First-principles data

| Compound | System | Functional | Remark | Outward E$_{kin}$ of HfF$_4$ after escape (estimate for 8.571 eV recoil) [eV] |
|---|---|---|---|---|
| a-HfO$_2$, initially bare, with O swapped for 2 F at 7.5 nm⁻² | recoil ejection of HfF from the surface, T = 0 K, supercell area 1.19 nm², outward normal recoil of the whole HfF species, with its Hf atom 1.82 Å deeper than the topmost atom and 6 Hf–F bonds to the surface | r2SCAN molecular dynamics | not checked against measurements; may be off, as the trajectory didn't conserve energy well; a learned potential made the glass | 0.01 |